First-principles data

| crystal | space group | system | functional | result |
|---|---|---|---|---|
| cadmium(II) iodide | - | two-dimensional (2D) nanosheet, in-plane ε<sub>xx</sub> = ε<sub>yy</sub> = +1% | vdW-DF2 | conduction band minimum below the vacuum level 4.55 eV |
| ScBi<sub>2</sub>FeO<sub>6</sub> | R3 | - | PET-OMat-S (machine-learned potential) | wavenumber of the lowest-lying optical phonon at the Brillouin zone centre (negative if imaginary) 81.72 cm-1 |
| Cr<sub>2</sub>WTa<sub>3</sub>C<sub>6</sub> | P3 | - | SevenNet-0 (machine-learned potential) | formation energy from the elements 0.04 eV/atom |
| SrMnCoAs<sub>2</sub> | I-4m2 | biaxially strained by -0.8% in the (001) plane | LDA | magnetic moment 0.22 μB/atom |